DFT results

crystal & space group & theory & remark & formation energy [eV/atom] \\
\hline
cesium selenide (CsSe₃) & P1̄, triclinic & MS-B86bl & doubtful: it includes the strain energy of another functional's geometry & -0.55 \\